Within GW (G0W0 from PBE), cubic AlN (space group F$\bar{4}$3m, no. 216) is found to have a computed band-gap energy of 4.62 eV. In experiments on AlN (F-43m), the band gap is 5.4 eV (zincblende, 0 K).